One S atom captured by the Si monovacancy in Ni2Si (Pnma) was studied in PBEsol on rescaled r2SCAN geometries (remark: not checked against measurements; the small cell strains the interstitial, raising its energy), where its base-10 logarithm of the number of vacancies per host atom needed to bind half of the sulfur atoms at 100 °C equals -64.0, its base-10 logarithm of the number of vacancies per host atom needed to bind half of the sulfur atoms at 400 °C equals -35.6 and its base-10 logarithm of the number of vacancies per host atom needed to bind half of the sulfur atoms at 800 °C equals -22.4.
Within PBEsol on rescaled r2SCAN geometries, one S atom captured by the Ta monovacancy in NTa (P-6m2) (remark: not checked against measurements; the small cell strains the interstitial, raising its energy) is found to have a base-10 logarithm of the number of vacancies per host atom needed to bind half of the sulfur atoms at 100 °C of -61.9, a base-10 logarithm of the number of vacancies per host atom needed to bind half of the sulfur atoms at 400 °C of -34.8 and a base-10 logarithm of the number of vacancies per host atom needed to bind half of the sulfur atoms at 800 °C of -22.2.